rev-vdW-DF2 gives the reaction Ni(CH2CHCH2)(Cp)* + H* → Ni(CH2CHCH2)* + CpH* on Ni/Si-terminated NiSi(010) (axes b < a < c) (remark: this method missed its lab check; the path may rise further; only an estimate, as no saddle converged) a reaction barrier referenced to the separately adsorbed reactants of 0.71 eV.
r2SCAN on r2SCAN+rVV10 geometries gives the reaction Si-O + H2O → Si-OH + H-O of one molecule with one Si-O bond in amorphous carbon-doped silicon oxide (SiCOH) with a methyl/Si molar ratio of one third (represented by Si30C10O55H30) (at one 1.6 Å bond picked as typical, with the attacked Si bonded to 4 O, and the leaving O to 2 Si at an angle of 164° to the bond) (remark: the same calculation in r2SCAN+rVV10 missed its lab check on reaction energies; the glass is a bond-switching model) an energy of reaction from the separated gas molecule and glass, negative when energetically favored of 0.54 eV.